Simulation summary

## In₃P₂As (space group Cm)
LAK results
electron effective mass m*: 0.09 m_0

## Mg₂PBr (space group R3m)
PBE+D3 results
calculated energy gap: 0.28 eV

## PtTaSe₄ (space group P3̄m1), neutral Se antisite on the Pt site, 24-atom supercell, referenced to the pure elements
optB88-vdW results
remark: doubtful: it includes the strain energy of another functional's geometry
E_f: 1.54 eV

## WTaS₂Se₂ (space group P6̄m2), neutral missing Se atom, 24-atom supercell, referenced to the pure elements
SevenNet-l3i5 (machine-learned potential) results
remark: doubtful: it includes the strain energy of another functional's geometry
E_f: 2.40 eV

## GeSb2SeTe3, neutral Te vacancy (next to 3 Ge and 3 Sb) in a sheet, 28-atom cell
PBE0@PBE results
remark: doubtful
E_vac − E_VBM: 6.22 eV

## GeSb₂S₂Te₂ (space group R3m), 2D slab, thickness 1 layer
LDA results
remark: doubtful
electron affinity: 4.97 eV

## silver(I) chloride, thin (001)-oriented layer, ~11 Å thick, outermost Ag replaced by Cu
r²SCAN results
E_vac − E_VBM: 5.37 eV

## CuPt-ordered GaAs₀.₅Sb₀.₅(112̄0) (space group R3m), 6.4 Å thin film
PBE results
electron affinity: 4.61 eV

## KLaRuO4 (space group I4mm), N substituting for O (next to 1 Ru), under +3% of biaxial strain in the (001) plane, 5% N
PBEsol results
a-axis lattice constant: 3.970 Å
c: 12.29 Å
average distance from the dopant site to its nearest neighbor: 1.734 Å
change in average atomic volume: 0.169 %

## ordered Rb₀.₅K₀.₅H(112̄0) (space group R3̄m), 6.2 Å thin film
PBE results
E_vac − E_VBM: 3.27 eV

## Cu₄SrAs₂ (space group R3̄m)
PBEsol results
density of electronic states g(E) within roughly 0.4 eV on either side of the Fermi level: 0.255 states/eV per atom

## cadmium tin arsenide(112̄0) (space group R3̄m), 8.0 Å thin film
LDA results
E_vac − EF: 4.92 eV

## WMo₃Ge₄Si₄ (space group I4mm)
PET-OMat-S (machine-learned potential) results
formation energy: -0.23 eV per atom

## Al₃Rh (space group Pm3̄m), neutral missing Al atom, 32-atom supercell, Rh-rich conditions
PET-OMat-S (machine-learned potential) results
E_f: -0.26 eV

## tantalum diboride (space group Cmmm)
PBEsol results
calculated energy gap: 0.00 eV
experiment: TaB2 (phase not stated): band gap 0 eV (metallic, no gap)

## 1T-hafnium diselenide, 2D slab, thickness 1 layer
PBE+D3(BJ) results
E_vac − E_VBM: 5.47 eV

## β-silicon nitride, substitutional S impurity at the N site (site 1 of 2), 1 in every 24 substituted
revPBE+D3 results
net spin magnetisation per cell: 1 Bohr magnetons
maximum site-projected spin moment: 0.160 Bohr magnetons

## PbZnNP(112̄0) (space group P3m1), 5.7 Å thin film
PBE+D3(BJ) results
calculated energy gap: 0.00 eV

## Ba₂RbPCl₂(112̄0) (space group P6̄m2), 6.7 Å thin film
PBE0@PBE results
electron affinity: 1.46 eV

## Ti, (10-10) film, about 13 Å thick, with Al for the outermost Ti
WC results
calculated energy gap: 0.00 eV

## Ti3N2 (space group R-3c)
r²SCAN results
formation energy: -1.65 eV per atom

## SnTiSe₄ (space group C2/m), 2D slab, thickness 1 layer
vdW-DF-cx results
E_vac − EF: 5.82 eV

## AlCuAg(112̄0) (space group P3m1), 4.2 Å thin film
PBEsol results
γ_surf: 1.35 J/m2

## Ti₂Nb₃HfC₆(100) (space group C2/m), 6.6 Å thin film
PBEsol results
density of electronic states g(E) within roughly 0.2 eV on either side of the Fermi level: 0.248 states/eV per atom